With r2SCAN+rVV10//PBE0-D3(BJ), we obtain for the gas-phase reaction cyclo[CHCHCHCHCHCHCHCH] → cyclo[CCHCHCCHCHCHCH] + H2 (remark: the same calculation in ωB97M-V missed its lab check on main-group barriers) an enthalpy of activation at 298 K for a single step of 433.7 kJ mol⁻¹.
With DD-r2SCAN, we obtain for the Pt_i defect in wurtzite GaN (P6_3mc, hexagonal) (N↑ − N↓ equivalent to 0 μB at q = +2 and 1 μB at q = +1) a configuration coordinate displacement ΔQ for the +2/+1 transition of 7.15 amu^½ Å and a max. atomic displacement, +2/+1 of 0.40 Å.
Calculations on the reaction O-H* + MoCl5 → O-MoCl4* + HCl at a full inhibitor layer of bis(dimethylamino)dimethylsilane (bound by SiMe2(NMe2)2 + H* → SiC4H12N* + C2H7N; 3.1 per nm²), less one molecule per cell, on amorphous Ta2O5 surface bearing 4.7 OH groups per nm² (A = 1.27 nm² per cell) with r2SCAN+rVV10 (remark: not checked against measurements; one patch of a glass that a learned potential made; other bonds change too; the slab has a lower form) yield an overall energy change of reaction from isolated reactants to isolated products of -0.92 eV.
Calculations on the H_i defect in cubic Y2O3 (charge 0, spin 1/2, about C3 symmetry, nucleus: Y with 6 O at 2.25 to 2.33 Å, 4.2 Å from the atom with the most spin, mean of 3 alike) with HSE06 (remark: this charge is never the stable one; the isotropic part lacks core polarization) yield a ⁸⁹Y hyperfine A-tensor eigenvalue of smallest magnitude of -0.19 MHz, an intermediate-magnitude principal component of A(⁸⁹Y) of -0.22 MHz and a ⁸⁹Y hyperfine A-tensor eigenvalue of largest magnitude of -0.57 MHz.
With LDA, we obtain for Mg/Ge co-substituted wurtzite AlN with cation-site fractions of 12.5% Mg and 12.5% Ge (σ = 0, monodomain, single SQS configuration, Al36Mg6Ge6N48) (remark: the same calculation in r2SCAN+rVV10 missed its lab check) a piezoelectric coefficient d33 of 6.2 pm/V, a piezoelectric coefficient d31 of -2.6 pm/V, a piezoelectric coefficient d15 of -3.6 pm/V and a film piezoelectric modulus d33,f under substrate clamping, along c of 4.55 pm/V.
With scalar-relativistic r2SCAN, we obtain for a free pair of neutral bromine and technetium atoms (in the lowest electronic state located) an energy difference ΔE between the second-lowest and lowest electronic configurations found at a separation of 1.8 Å of 0.28 eV, an energy difference ΔE between the second-lowest and lowest electronic configurations found at a separation of 2 Å of 0.26 eV and an energy difference ΔE between the second-lowest and lowest electronic configurations found at a separation of 2.2 Å of 0.06 eV.
With optB88-vdW//r2SCAN+rVV10, we obtain for the reaction N-[C3H7Cl2Si]* + MoCl5 → N-MoCl4* + [C3H7Cl2Si]Cl at a full inhibitor layer of trichloro(propyl)silane (bound by Si(nPr)Cl3 + H* → SiC3H7Cl2* + HCl; 2.6 per nm²), less one molecule per cell, on amorphous Si3N4 surface with 4.3 NH2 nm⁻² and 4.3 NH nm⁻² (A = 1.16 nm² per cell) (remark: not checked against measurements; from a constrained structure, not a true saddle; its edge-sharing tetrahedra may be unusually reactive; one patch of a glass that a learned potential made; the slab has a lower form) a ΔE_TS (vs. separated reactants) of 1.70 eV and a surface reaction barrier starting from the adsorbed state of 2.52 eV.
Calculations on Mo3B2 (P4/mbm) with r²SCAN (remark: not checked against measurements) yield an a-axis ρ₀λ figure of merit in the constant-mean-free-path approximation of 8.15 ×10⁻¹⁶ Ω m², a (ρ₀λ)_c, constant mean free path of 10.5 ×10⁻¹⁶ Ω m² and a ρλ averaged over directions at constant λ of 8.81 ×10⁻¹⁶ Ω m².
Calculations on an N dangling bond (backed by three Ga) with S in place of the N near the interface of SiO2 on the polar faces of GaN (1.0 Å into the GaN from interface 2, the N face, (000-1), of GaN against SiO2) with HISS (remark: one site in one model; the same calculation in HSE06 missed its lab check) yield a thermodynamic charge transition level ε(+1/0) referenced to the GaN valence band maximum of 0.02 eV.
With PBE0-D3(BJ) on r2SCAN+rVV10 geometries, we obtain for the reaction Si-CH3 + NH3 → Si-NH2 + CH4 of one molecule with one Si-CH3 bond in carbon-doped oxide (SiCOH) with one CH3 for every three Si (amorphous Si30C10O55H30 model) (for one 1.83 Å Si–C bond selected for low transition-state energy, attacked Si coordinated by 3 O and 1 C, leaving C by 3 H and 1 Si, at 110°, 111° and 112° to the breaking bond) (remark: the glass is a bond-switching model) a calculated band gap E_g at Γ of the pristine host (no molecule present) of 8.00 eV, a calculated reactant-state energy gap of the cell at the Gamma point (molecule alongside) of 7.13 eV, a calculated HOMO–LUMO gap of the transition-state cell at Γ of 5.83 eV and a calculated Γ-point band gap of the product supercell of 6.77 eV.
Calculations on the initial uptake of bis(cyclopentadienyl)cobalt after the inhibitor acetylacetone (enol) (100 Pa; a full layer wherever it stays) on clean Cu(111) vs. SiOCH modelled as methylated a-SiO2 with 2.8 Si-CH3/nm² and 1.4 OH/nm² (at 10 Pa precursor) with transition-state theory on optB88-vdW//r2SCAN+rVV10 (no better than guessing on published processes) (remark: r2SCAN+rVV10 missed its lab check on sticking probabilities; first steps on ideal surfaces, not a film's selectivity; one patch of a glass that a learned potential made; the slab may have a lower form; this approach missed its lab check on selectivity; uptake on Cu(111) is rough) yield a log10 of the uptake rate ratio of Cu(111) to SiOCH at 150 °C of 6.9, a log10 of the uptake rate ratio of Cu(111) to SiOCH at 250 °C of 4.5 and a log10 of the uptake rate ratio of Cu(111) to SiOCH at 350 °C of 3.0.
Calculations on the Σ13 (510)[001] symmetric tilt grain boundary in C11b WSi2 with PBEsol + Landauer transport (remark: the same calculation in r2SCAN missed its lab check on pure metals' clean boundaries; sensitive to the cell, as the crystal has few channels) yield a specific resistance of 7.59 fΩ m², a mean probability of electron backscattering at the interface of 50.7 % and an area-normalised Landauer conductance, G/A of 0.06685 ×10¹⁵ S/m².
Calculations on SiF3CH3 adspecies on the Si-terminated (011) surface of PtSi (cell axes b < a < c) with rev-vdW-DF2 (remark: this method missed its lab check on binding energies) yield a ΔG of adsorption at 200 °C and a pressure of 10 Pa, harmonic adsorbate model of 0.84 eV, a ΔG of adsorption at 300 °C and a pressure of 10 Pa, harmonic adsorbate model of 1.06 eV and a ΔG of adsorption at 400 °C and a pressure of 10 Pa, harmonic adsorbate model of 1.28 eV.
Calculations on a free pair of neutral hydrogen and oxygen atoms (pair energy minus the sum of the isolated-atom energies, lowest state found) with scalar-relativistic ωB97M-V (remark: not checked against measurements) yield an interaction energy at a separation of 0.6 Å of 4.619 eV, an interaction energy at a separation of 0.7 Å of -1.015 eV and an interaction energy at a separation of 0.8 Å of -3.553 eV.
With r2SCAN+rVV10, we obtain for a wurtzite AlN(0001) capacitor with short-circuited Mo(111) electrodes (8 cation planes thick, bcc Mo strained to fit the film, abrupt single-domain model, planes counted from the interface that the polarization points away from) (remark: not checked against measurements; an electrode reconstructed) an average cation charge from Bader analysis in cation layer 7 of 2.39 e and an average cation charge from Bader analysis in cation layer 8 of 2.07 e.
Calculations on a free pair of neutral carbon and sulfur atoms (pair energy minus the sum of the isolated-atom energies, lowest state found) with scalar-relativistic LDA (remark: not checked against measurements) yield an interaction energy at a separation of 0.8 Å of 61.99 eV, an interaction energy at a separation of 0.9 Å of 32.88 eV, an interaction energy at a separation of 1 Å of 14.45 eV, an interaction energy at a separation of 1.1 Å of 3.354 eV, an interaction energy at a separation of 1.2 Å of -3.043 eV and an interaction energy at a separation of 1.3 Å of -6.509 eV.
Calculations on the elementary step *Al(CH3)2 + *MoO2Cl2 → *Al(CH3)2Cl + *MoO2Cl on the Mo(110) surface with harmonic transition-state theory on RPBE//rev-vdW-DF2 (remark: only an estimate, as no saddle converged) yield a log10 of the forward reaction rate per site in s⁻¹ at unit coverages and 200 °C of 7.6, a log10 of the forward reaction rate per site in s⁻¹ at unit coverages and 300 °C of 8.4, a log10 of the forward reaction rate per site in s⁻¹ at unit coverages and 400 °C of 9.0 and a log10 of the backward rate constant in site⁻¹ s⁻¹ at 300 °C and unit coverages of 9.5.
With r2SCAN+rVV10, we obtain for perovskite-type CaHfO3 (epitaxial (001) film, +2% in-plane biaxial strain, P21/m symmetry) (remark: not checked against measurements) an O contribution to the valence band maximum of 0.94, a Hf contribution to the valence band maximum of 0.05, a Hf contribution to the conduction band minimum of 0.83, a Ca contribution to the conduction band minimum of 0.10 and an O contribution to the conduction band minimum of 0.07.
With HSE06+D3(BJ)//r2SCAN+rVV10, we obtain for Co 6-mer on clean Si(100) reconstructed p(2×2) with buckled dimers (unreacted adsorbed state) (remark: the same calculation in r2SCAN+rVV10 missed its lab check; an atom lies within the surface; a larger cell may hold a lower, longer shape; rests on an intact structure that is metastable against reacting with the surface; the program warned about an electronic state; its magnetic state differs between methods; the flat form isn't level) an energy of the heaped or upright form less the flat-lying form of -0.45 eV.
Calculations on the reaction MoO2Cl2 → MoOCl2* + O* (dissociative adsorption) on W(110) clean surface (A = 1.13 nm² per surface cell) with rev-vdW-DF2//r2SCAN+rVV10 (remark: r2SCAN+rVV10 missed its lab check on barriers; a barrierless path may exist; a higher saddle may lie on the way; a lower path may exist; a structure isn't fully relaxed; the saddle covers only a later part of the step) yield an activation barrier from the start of the path of 0.03 eV, a relative energy of the transition state (zero = separated reactants) of -4.66 eV and a barrier for the reverse reaction of 0.15 eV.
Calculations on a self-supporting (101)-cut sheet of tetragonal anatase (I41/amd) TiO2 made up of 6 layers of cations (clean slab) with one-shot HSE06 on r2SCAN+rVV10 orbitals and geometries (remark: not checked against measurements; one-shot gaps come out too wide in this compound; the k-mesh can miss a band edge) yield a mean electron affinity of the two faces of 4.28 eV and a calculated band gap (counting any surface states) of 4.11 eV.
Calculations on the etch step *RhF + *F → RhF2(g) (the Rh is an adatom, and takes F from the terrace) on Rh(111) with a terrace F density of 1.0 per nm² (surface area of 0.99 nm² per cell) with transition-state theory on RPBE//r2SCAN+rVV10 (remark: not checked against measurements; a higher saddle may lie on the way; its electronic state is in doubt; r2SCAN+rVV10's magnetism here may be an artefact; the products lie above the transition state) yield a base-10 logarithm of the rate constant over the barrier, in s⁻¹, at 25 °C of 10.9, a base-10 logarithm of the rate constant over the barrier, in s⁻¹, at 250 °C of 11.6 and a base-10 logarithm of the rate constant over the barrier, in s⁻¹, at 600 °C of 12.0.
With PBEsol on r2SCAN+rVV10 geometries, we obtain for the Ruddlesden-Popper form of Ba3Zr2O7 ((001) film at +2% biaxial strain, space group Cmcm, the ideal Ruddlesden-Popper cell's axes a ≤ b) (remark: not checked against measurements) an avg. Ba Born effective charge (BEC, aa component) of 2.58 e, a mean Ba BEC along b of 2.58 e, an average Born effective charge of Ba along the c axis of 2.95 e, an avg. Zr Born effective charge (BEC, aa component) of 5.84 e, a mean Zr BEC along b of 5.84 e and an average Born effective charge of Zr along the c axis of 5.71 e.
Calculations on a free pair of neutral sodium and zirconium atoms (lowest-lying state found, unrestricted orbitals) with scalar-relativistic r2SCAN yield a net number of unpaired electrons at 0.5 Å of 1, a net number of unpaired electrons at 0.6 Å of 1, a net number of unpaired electrons at 0.7 Å of 1, a net number of unpaired electrons at 0.8 Å of 1, a net number of unpaired electrons at 0.9 Å of 1 and a net number of unpaired electrons at 1 Å of 1.